Task: estimate the HSE06 on r²SCAN geometries result for an O atom (bonded to 3 In at 2.04 to 2.06 Å) in amorphous 10:1:1 indium-gallium-zinc oxide (defect-free, quenched sample 4) (remark: such values missed their lab check; a learned potential made the glass).
Answer: quadrupole coupling C_Q of ¹⁷O 4.20 MHz

Q: What does r2SCAN meta-GGA give for Co on Ru's site at the top of the slip by [001] on (110) in RuAl in Pm-3m (remark: this method probably overstates the magnetism)?
A: The magnetic moment of Co (on the site nearest the fault plane) is 1.42 μB and the magnetic moment of Co (far from the fault) is 0.57 μB.

Task: estimate the r²SCAN on r²SCAN+rVV10 geometries result for intact adsorbed SiPh(OMe)3 on hydroxylated monoclinic HfO2(-111), with 2.3 terminal OH and 2.3 bridging OH per nm² (coverage 0.76 per nm²).
Answer: shift of the vacuum level by the adsorbate (relative to the adsorbate-free surface) -0.25 eV

Q: What does ωB97M-V/C-PCM//B3LYP-D4 give for the solution-phase reaction SiF2(OH)(CH3) + HF → CH4 + SiF3(OH) (solvent: water) (undissociated molecules at 1 mol/L in pure water, no explicit solvent) (remark: checked against only a few measurements)?
A: The Gibbs energy of reaction at 25 °C is -114.1 kJ/mol.

Task: estimate the HSE06 hybrid DFT result for a germanium–germanium defect pair (GeSi–GeSi) in low quartz (silicon dioxide) (charge -1, spin 1/2, about C1 symmetry, nucleus: O with 1 Si at 1.59 Å and 1 Ge at 1.79 Å, 1.79 Å from the atom with the most spin) (remark: this charge is never the stable one).
Answer: isotropic ¹⁷O hyperfine coupling a -31.8 MHz, axial ¹⁷O hyperfine coupling b (A∥ = a + 2b) -4.12 MHz, quadrupole coupling eQVzz/h of ¹⁷O -5.74 MHz, field-gradient asymmetry η 0.30, net spin on the atom (in its Voronoi cell) 0.025 electrons and net s spin on the atom (in its PAW sphere) 0.004 electrons

Task: estimate the HSE06 hybrid DFT result for a beryllium–vacancy defect pair (BeAl–VAl) in wurtzite aluminium nitride (net spin 1 μB at charge -1 and 0 μB at charge -2) (remark: the spin is unsure; may be a broken-symmetry spin state; the pair isn't bound at some charges; such values missed their lab check).
Answer: relaxation energy (charge -1, from the geometry of charge -2) 0.62 eV, Huang Rhys factor (charge -1, from the geometry of charge -2) 8.6, effective phonon energy (charge -1, along the -1/-2 configuration coordinate) 62 meV, relaxation energy (charge -2, from the geometry of charge -1) 0.64 eV, Huang Rhys factor (charge -2, from the geometry of charge -1) 8.5 and effective phonon energy (charge -2, along the -1/-2 configuration coordinate) 66 meV

Q: What does r²SCAN with half a core hole give for an O atom (neighbours Zn at 1.88 Å (which has 4 O), In at 2.13 Å (5 O), In at 2.26 Å (6 O), In at 2.48 Å (6 O)) in amorphous 1:1:2 indium-gallium-zinc oxide (defect-free, quenched sample 2, 1 eV broadening, energy scale calibrated to ZnO's measured peak) (remark: not checked against measurements; a learned potential made the glass)?
A: The peak cross-section of the O K-edge absorption (1st of 4 peaks) is 0.94 Mb, the peak cross-section of the O K-edge absorption (2nd of 4 peaks) is 0.87 Mb, the peak cross-section of the O K-edge absorption (3rd of 4 peaks) is 0.74 Mb and the peak cross-section of the O K-edge absorption (4th of 4 peaks) is 0.47 Mb.

Task: estimate the detailed balance with unit sticking on r²SCAN+rVV10//rev-vdW-DF2 result for NbF3/NbSi2(10-12) (Si-terminated) (remark: the same calculation in rev-vdW-DF2 missed its lab check on binding energies; the surface itself rearranges; some starts fell apart, so it may be short-lived).
Answer: log10 of the desorption rate constant in s⁻¹ (200 °C) -19.4, log10 of the desorption rate constant in s⁻¹ (300 °C) -12.7 and log10 of the desorption rate constant in s⁻¹ (400 °C) -8.1

Task: estimate the ωB97M-V//ωB97X-D3(BJ) result for the gas-phase dissociation Mo(EtCp)(NO)⁺ → Mo(EtCp)⁺ (rearranged) + NO (remark: not checked against measurements; spin-contaminated).
Answer: dissociation energy at 0 K 2.55 eV

Task: estimate the DFT (PBEsol) result for beryllium-doped wurtzite ZnO (41.7% of cation sites) (stress-free, one quasi-random Zn28Be20O48 cell) (remark: the same calculation in r2SCAN+rVV10 missed its lab check).
Answer: optical permittivity perpendicular to c 3.98 and optical permittivity along c 4.09

Task: estimate the r²SCAN-D4//ωB97X-D3(BJ) result for cleavage of the MoO(NH2)–O bond in gas-phase MoO2(NH2) (remark: not checked against measurements).
Answer: bond dissociation energy at 0 K 6.78 eV

Q: What does B2GP-PLYP-D3(BJ)//ωB97X-D3(BJ) give for the gas-phase dissociative electron attachment e⁻ + B(CO) → B⁻ + CO (remark: not checked against measurements)?
A: The thermochemical threshold energy at 0 K is 0.78 eV.

Task: estimate the r2SCAN meta-GGA result for Ga migration by the interstitial mechanism in HfSiO4 in I41/amd (path: the lowest for long-range travel along one line, charge +3) (remark: not checked against measurements).
Answer: migration barrier 0.31 eV, migration volume (positive if pressure raises the barrier) 1.6 Å³, slope of the migration barrier with tensile biaxial strain in the (001) plane -58 meV/% and slope of the migration barrier with tensile strain under uniaxial stress along [100] -27 meV/%

Q: What does DFT (PBEsol) give for the polar Pca2₁ phase of ZrO2 with 6.25 cat.% Ga and compensating vacancies on 1.56% of O sites ((111) film at -1% biaxial strain, one quasi-random Zr30Ga2O63 cell) (remark: not checked against measurements; the polar phase is strongly distorted)?
A: The mean static permittivity (at fixed strain) is 31.9, the static permittivity normal to the film (at fixed strain) is 31.4, the mean optical permittivity is 5.42, the static permittivity along the long axis a (at fixed strain) is 21.7, the static permittivity along b (at fixed strain) is 32.1 and the static permittivity along the polar axis c (at fixed strain) is 41.8.

Task: estimate the a collision-limit estimate on r²SCAN-D4//PBE0-D3(BJ) result for the gas-phase reaction TaHCl4 → TaHCl3 + Cl (remark: not checked against measurements).
Answer: log10 of an upper bound on the high-pressure rate constant in s⁻¹ (200 °C) -26.3, log10 of an upper bound on the high-pressure rate constant in s⁻¹ (300 °C) -18.7 and log10 of an upper bound on the high-pressure rate constant in s⁻¹ (400 °C) -13.3

Task: estimate the HSE06 hybrid DFT result for a niobium dopant on a titanium site (NbTi) in rhombohedral lead zirconate titanate 50/50 (Pb2ZrTiO6) in R3m, rhombohedral (with the pure elements as reservoirs) (remark: a hybrid suits this metal reservoir poorly; not checked against measurements).
Answer: formation energy with Fermi level in mid gap 0.44 eV, most stable charge with Fermi level in mid gap 1 e and formation energy with Fermi level at valence band top (charge +1) -1.53 eV

Q: What does rev-vdW-DF2//r²SCAN+rVV10 give for the reaction GeH4(g) → GeH3* + H* (dissociative adsorption) at two top atoms that surface each other across a trough (bare Si and bare Si) on otherwise H-saturated Si(110) (1.25 nm² cell) (remark: not checked against measurements)?
A: The adsorption energy before reaction (negative if bound) is -0.28 eV and the reaction energy (from the separated reactants to the product) is -2.47 eV.

Q: What does HSE06 hybrid DFT give for interstitial nitrogen (N_i) in 4H-carborundum in P63mc, hexagonal (in its lowest form at each charge) (remark: not checked against measurements)?
A: The transition level above the valence band top at a hydrostatic volume change of -1.5% (+1/0) is 0.912 eV, the transition level above the valence band top at a hydrostatic volume change of +1.5% (+1/0) is 0.873 eV, the transition level above the valence band top at -2% biaxial strain in the (001) plane (+1/0) is 0.905 eV, the transition level above the valence band top at +2% biaxial strain in the (001) plane (+1/0) is 0.736 eV, the transition level above the valence band top at -1% strain under uniaxial stress along [100] in the most favourable orientation (+1/0) is 0.820 eV and the transition level above the valence band top at +1% strain under uniaxial stress along [100] in the most favourable orientation (+1/0) is 0.859 eV.

Q: What does r²SCAN+rVV10 give for HfBr4 adsorbed on bare Cu(111) (coverage 1.14 per nm², intact) (remark: this method missed its lab check)?
A: The adsorption energy (negative if bound) is -1.78 eV.

Q: What does optB88-vdW//rev-vdW-DF2 give for SiHF* → SiH* + F* on Si-terminated C54-TiSi2(111) (17.6 preadsorbed Si/nm²) (1.36 nm² cell) (remark: the same calculation in rev-vdW-DF2 missed its lab check on clean surfaces' barriers; the layer has a lower arrangement that the search missed; the surface itself rearranges; the layer rearranges into a lower form than its reference; the search may have missed a lower arrangement of the layer)?
A: The energy of the transition state less that on the clean surface, both relative to the gas is -0.35 eV.

Q: What does r²SCAN+rVV10//rev-vdW-DF2 give for the decomposition of chemisorbed or physisorbed PF2 to surface-bound PF and F on Al/Rh-terminated RhAl(110) (remark: the same calculation in rev-vdW-DF2 missed its lab check; the saddle has no imaginary mode on a rigid slab)?
A: The activation barrier from the adsorbed reactant is 0.40 eV.

Task: estimate the PBE0-D3(BJ)//ωB97X-D3(BJ) result for the polar dissociation of an isolated RhHCl2 molecule by electron impact to isomerized RhHCl⁺ and Cl⁻ (remark: not checked against measurements; a ground state's spin is unsure).
Answer: thermochemical threshold energy at 0 K 7.54 eV

Task: estimate the optB88-vdW//r²SCAN+rVV10 result for the reaction O-[C4H12NSi]* + Hf(NMe2)4 → O-Hf(NMe2)3* + [C4H12NSi]NMe2* (Hf(NMe2)4 = tetrakis(dimethylamido)hafnium) at a full inhibitor layer of bis(dimethylamino)dimethylsilane (bound by SiMe2(NMe2)2 + H* → SiC4H12N* + C2H7N; 2.0 per nm²), less one molecule per cell, on OH-terminated amorphous TiO2 (4.1 OH nm⁻²) (1.46 nm² cell) (remark: not checked against measurements; from a constrained structure, not a true saddle; one patch of a glass that a learned potential made; the true top may be higher).
Answer: transition-state energy (relative to the separated reactants) -0.35 eV and activation barrier (from the adsorbed state) 1.74 eV

Task: estimate the ωB97M-V/SMD//B3LYP-D4 with no outer waters result for the aqueous conversion of [Sr(C6H4O2)(H2O)6] (distorted dodecahedral, singlet, ligand bound by 2 phenolic O) to [Sr(C6H5O2)(OH)(H2O)6] (capped square antiprismatic, singlet, ligand bound by 1 phenolic O and 1 phenolic OH, protonated at coordinated phenolic O) (balanced by liquid water; ligand, in any protonation state: catecholate) (remark: not checked against measurements).
Answer: standard Gibbs energy change at 25 °C 28.8 kJ/mol